crystal  system  theory  remark  migration barrier Em (ε_biaxial = +2%, (001) plane) [eV]
CuAu-type InGaAs2  Pd diffusing interstitially, an ordered alloy, path: the lowest for long-range travel within one plane, charge 0  DFT (r2SCAN)  a rival form or path lies close; it may have changed its form; not checked against measurements  0.162